Computed values

Task: estimate the DFT-r2SCAN result for an additional B atom in a-TiN (in one cell, at the highest saddle of the easiest endless path, with nearby atoms N 1.37, Ti 2.05, Ti 2.07, Ti 2.14 Å away) (remark: a learned potential made the glass).
Answer: imaginary vibrational frequency of B in the fixed host, lowest of three modes 50 cm^-1, median of the three boron vibration frequencies in the frozen-host approximation 799 cm^-1 and vibration frequency of the stiffest of the three boron modes in a static host 1060 cm^-1